First-principles data

breakdown of Ti(HI)(NH)I$_{2}$ already adsorbed on N/Ti-terminated TiN(100) into Ti(NH)I$_{2}$* and HI*; harmonic transition-state theory on r²SCAN+rVV10//rev-vdW-DF2 (remark: the same calculation in rev-vdW-DF2 missed its lab check on barriers); decadic logarithm of the forward rate coefficient in s⁻¹ at 200 °C 11.9; decadic logarithm of the forward rate coefficient in s⁻¹ at 300 °C 12.0; decadic logarithm of the forward rate coefficient in s⁻¹ at 400 °C 12.1; lg(k$_{rev}$/s⁻¹) at 300 °C, site-normalised, unit coverages 12.2
splitting of chemisorbed SiI$_{3}$CH$_{2}$CHCH$_{2}$ into adsorbed SiI$_{2}$CH$_{2}$CHCH$_{2}$ and an iodine adatom on Si-terminated NiSi$_{2}$(111); harmonic transition-state theory on RPBE//rev-vdW-DF2 (remark: the reactant is unbound in this method, so this means little); decadic logarithm of the forward rate coefficient in s⁻¹ at 200 °C 5.4; decadic logarithm of the forward rate coefficient in s⁻¹ at 300 °C 6.7; decadic logarithm of the forward rate coefficient in s⁻¹ at 400 °C 7.6
reaction Ru(chd)(CO)* → Ru(CO)* + chd* on Al-terminated RuAl(100), chd: 1,3-cyclohexadiene; harmonic transition-state theory on optB88-vdW//rev-vdW-DF2 (remark: the same calculation in rev-vdW-DF2 missed its lab check on barriers; only an estimate, as no saddle converged); decadic logarithm of the forward rate coefficient in s⁻¹ at 200 °C -2.6; decadic logarithm of the forward rate coefficient in s⁻¹ at 300 °C 0.4; decadic logarithm of the forward rate coefficient in s⁻¹ at 400 °C 2.5; lg(k$_{rev}$/s⁻¹) at 300 °C, site-normalised, unit coverages 4.0
H-elimination step cyclo[C(CH)CHCHCHCH]* → cyclo[C(C)CHCHCHCH]* + H* on an Ru(0001) slab; harmonic transition-state theory on r²SCAN+rVV10//rev-vdW-DF2 (remark: the same calculation in rev-vdW-DF2 missed its lab check on barriers); decadic logarithm of the forward rate coefficient in s⁻¹ at 200 °C 10.3; decadic logarithm of the forward rate coefficient in s⁻¹ at 300 °C 10.8; decadic logarithm of the forward rate coefficient in s⁻¹ at 400 °C 11.2; lg(k$_{rev}$/s⁻¹) at 300 °C, site-normalised, unit coverages 7.4